Calculated properties

1. a-In-Ga-O (cation ratio In:Ga = 1:1), O atom (bonded to 1 In and 2 Ga; 2.99 Å from the defect) at an O vacancy holding one H (charge -1; as H on metal; the missing O was bonded to 1 In and 2 Ga; nearest metals Ga at 1.9 Å, Ga at 2.1 Å, In at 2.2 Å, In at 3.5 Å and Ga at 3.7 Å): DFT-r2SCAN (remark: such values missed their lab check; a learned potential made the glass; metals trap two of the electrons, and in HSE06 such forms are almost never as stable as charge +1) C_Q(¹⁷O) 4.91 MHz, electric field gradient asymmetry parameter 0.52
2. amorphous InGaZnO4, O atom (bonded to 2 In and 1 Zn; 2.88 Å from the defect) at interstitial H (charge -1; as H on metal; nearest metals Zn at 1.7 Å, Zn at 1.7 Å, Zn at 2.6 Å, Zn at 2.8 Å and Zn at 3.3 Å): HSE06 on r2SCAN geometries (remark: such values missed their lab check; a learned potential made the glass; usually not the lowest form at this charge; includes a lasting rearrangement of the glass) C_Q(¹⁷O) 5.63 MHz
3. 2L WSe<sub>2</sub> (R-type, AbA BcB → AbA CaC sliding), under a vertical pressure of 8 GPa, sites lettered from the bottom, anions in capitals: HSE06-D3(BJ) on r2SCAN+rVV10 geometries (remark: not checked against measurements) shift in the vacuum electrostatic potential step, Δ(V<sub>above</sub> − V<sub>below</sub>) 255.3 mV, switchable vertical polarization in 2D (half the absolute difference in areal dipole density between the two states) 1.130 pC/m
4. Si<sub>0.5</sub>Ge<sub>0.5</sub>(100) 2×1 with a single Cl bonded to each dimer atom, etch step (*Si)SiCl3 + HCl(g) → *SiH + SiCl4(g) (HCl breaking the last Si-Si back bond; once the site has reacted with 2 Cl2), 1.22 nm² cell: HSE06-D3(BJ)//r2SCAN+rVV10 (remark: not checked against measurements; includes the strain of a crowded layer; one random arrangement of the alloy; other bonds change too) energy of reaction between the separated reactants and the separated products -2.53 eV, energy of the adsorbed products relative to the separated reactants, before desorption -2.90 eV, desorption energy of the volatile product 0.38 eV
5. perovskite-phase SrTiO<sub>3</sub> with La occupying 1 of the Sr sites and Al occupying 1 of the Ti sites in 4 formula units, lowest arrangement found, (110) film at +2% biaxial strain, space group P1, pseudocubic axes a ≤ b: DFT (LDA) (remark: not checked against measurements; for one orientation of the dopants) lattice parameter a 3.835 Å, b-axis length 3.835 Å, lattice parameter c 3.902 Å, volume per formula unit 57.35 Å³, average bond angle at anions shared by neighboring octahedra 169.5 deg, maximum absolute deviation of the lattice angles α, β, γ from 90° 2.0 deg
6. free-standing rock-salt (Fm-3m) MgO(110) slab with 12 cation layers, bare: one-shot HSE06 on r2SCAN+rVV10 orbitals and geometries (remark: not checked against measurements; the k-mesh can miss a band edge) EA (bulk band edge, mean of both faces) 0.02 eV
7. β-Si<sub>3</sub>N<sub>4</sub>(0001) slab terminated by 6.0 NH<sub>2</sub> and 6.0 NH per square nanometer of surface, surface N atom (bonded to 2 H and Si, and to Al of the adsorbate; donating an H bond to N; level with the adsorbate-free surface's top heavy atom; one of 2 alike) beside the adsorbed product of the step N-H* + AlMe2Cl → N-AlMeCl* + CH4, coverage 0.67 per nm²: r2SCAN ΔSCF on r2SCAN+rVV10 geometries (remark: its lab check passed, but had no case like this; the product may have lower forms) E<sub>B</sub>(N 1s) (adsorbate-free surface E<sub>vac</sub> = 0, calibrated to one experimental line) 402.80 eV, ΔBE(N 1s) vs. the substrate peak 2.38 eV, N 1s CLS in the initial-state approximation, relative to the substrate peak 1.58 eV, final-state contribution to the N 1s core-level shift relative to the substrate peak 0.80 eV
8. rhombohedral In<sub>3</sub>Te<sub>4</sub> (R-3m, No. 166), r2SCAN structure: HSE06 + Boltzmann transport with a constant relaxation time (remark: the same calculation in r2SCAN missed its lab check on Hall coefficients for a constant mean free path; without dispersion, so weakly bound layers or chains may lie too far apart; so anisotropic that a polycrystal's value can lie far from the mean) ordinary low-field Hall coefficient R<sub>H</sub> for B ∥ a at 295 K (negative for electrons) -22.1 ×10⁻¹⁰ m³/C, low-field ordinary Hall coeff. (295 K, B ∥ c, n-type negative) -13.6 ×10⁻¹⁰ m³/C, direction-averaged initial slope dρ_H/dB of the ordinary Hall resistivity at 295 K (negative if electron-like) -19.3 ×10⁻¹⁰ m³/C
9. WC-type TaN, r2SCAN structure: r2SCAN + SOC + Boltzmann transport with a constant mean free path (remark: the same calculation in r2SCAN missed its lab check; its Fermi surface is small, so slight doping could change this greatly) apparent carrier density 1/(e·abs(⟨R<sub>H</sub>⟩)) at 295 K 0.00944 ×10²² cm⁻³, carrier Hall mobility normalised to a mean free path of 1 nm at 295 K 9.79 cm2/V·s
10. reaction Mo(N(CH3)2)* → Mo* + N(CH3)2* on Mo/N-terminated β-Mo2N(001): RPBE//rev-vdW-DF2 (remark: this method puts whole depositions too far uphill) ΔE<sub>rxn</sub> (species adsorbed separately) 0.64 eV
11. reaction AlCpCl* → Al(Cp)* + Cl* on Al/Co-terminated CoAl(110): RPBE//rev-vdW-DF2 activation barrier relative to the adsorbed reactant 1.18 eV
12. Ni(PF<sub>3</sub>)<sub>4</sub> adsorbed on Ni-terminated δ-Ni<sub>2</sub>Si(100) (axes b < a < c): detailed balance with unit sticking on r2SCAN+rVV10//rev-vdW-DF2 (remark: the same calculation in rev-vdW-DF2 missed its lab check on binding energies; some starts fell apart, so it may be short-lived) log₁₀ of the desorption rate coefficient in s⁻¹ at 200 °C 9.6, log₁₀ of the desorption rate coefficient in s⁻¹ at 300 °C 11.0, log₁₀ of the desorption rate coefficient in s⁻¹ at 400 °C 11.9